First-principles data

Calculations on monoclinic Cr3WMo2N6 (space group Cm, #8) with PBEsol yield an electronic DOS in a window of about ±0.4 eV centered on the Fermi energy of 0.647 states/eV per atom. With PBE, we obtain for monoclinic Ta6CAsN4 (space group Pm, #6) (+3% [100] uniaxial strain) an electronic DOS in a window of about ±0.4 eV centered on the Fermi energy of 0.211 states/eV per atom, an E_strain of 8.604 meV per atom and a tension-positive uniaxial stress of 6.964 GPa. With PBE, we obtain for TiTa2C3 (space group Cmcm) (remark: doubtful) an electronic DOS in a window of about ±0.4 eV centered on the Fermi energy of 0.303 states/eV per atom. Calculations on trigonal ordered Hf1.5Zr0.5NbN3 (space group P3m1, #156) (-1% (0001) biaxial strain) with PBE yield an electronic DOS in a window of about ±0.4 eV centered on the Fermi energy of 0.334 states/eV per atom, an E_strain of 3.685 meV per atom and a mean in-plane stress σ_∥ (positive = tensile) of -4.506 GPa. Calculations on monoclinic Si2CGe (space group Cm, #8) (-2.4% (010) biaxial strain) with PBEsol yield an electronic DOS in a window of about ±0.4 eV centered on the Fermi energy of 0.157 states/eV per atom and a mean in-plane stress σ_∥ (positive = tensile) of -6.112 GPa. With r²SCAN, we obtain for trigonal La2MgIn9 (space group P-3m1, #164) (+3% (0001) biaxial strain) an electronic DOS in a window of about ±0.4 eV centered on the Fermi energy of 0.526 states/eV per atom and a mean in-plane stress σ_∥ (positive = tensile) of 2.590 GPa. With PBE, we obtain for WTi2VO8 (space group Pmmm) an electronic DOS in a window of about ±0.4 eV centered on the Fermi energy of 0.490 states/eV per atom and a near-E_F spin polarization of 54.29 %. Calculations on hexagonal LuLaRu6Sn4 (space group P6/mmm, #191) (pressure: 3 GPa) with LDA (remark: doubtful) yield an electronic DOS in a window of about ±0.4 eV centered on the Fermi energy of 1.093 states/eV per atom. With PBE, we obtain for tetragonal PbSiGe2 (space group P-4m2, #115) (ordered P222 structure) an electronic DOS in a window of about ±0.4 eV centered on the Fermi energy of 0.116 states/eV per atom. With rSCAN, we obtain for rhombohedral Al4HfZrC5 (space group R3m, #160) (+2.4% (0001) biaxial strain) an electronic DOS in a window of about ±0.4 eV centered on the Fermi energy of 0.141 states/eV per atom. Calculations on Hf4CN3 (space group C2/m) (C2/m order with 42% unlike pairs) with PBEsol yield an electronic DOS in a window of about ±0.4 eV centered on the Fermi energy of 0.250 states/eV per atom and a relative energy vs. the C2/m ordering with 46% heteroatomic pairs of 4.784 meV per atom. With r²SCAN, we obtain for Ta3Nb2VN6 (space group P-6) an electronic DOS in a window of about ±0.4 eV centered on the Fermi energy of 0.152 states/eV per atom. Calculations on monoclinic FeNiO2 (space group C2/m, #12) with PBE (remark: doubtful) yield an electronic DOS in a window of about ±0.4 eV centered on the Fermi energy of 0.711 states/eV per atom. Calculations on orthorhombic W2MoReS8 (space group Imm2, #44) with PBE+D3(BJ) yield an electronic DOS in a window of about ±0.4 eV centered on the Fermi energy of 0.233 states/eV per atom. With PBE+D3(BJ), we obtain for monoclinic Sn5SbAs6 (space group Cm, #8) (-0.5% (100) biaxial strain) an electronic DOS in a window of about ±0.4 eV centered on the Fermi energy of 0.390 states/eV per atom. Calculations on trigonal Sn5Pb7Si4 (space group P3m1, #156) with PBEsol yield an electronic DOS in a window of about ±0.4 eV centered on the Fermi energy of 0.291 states/eV per atom.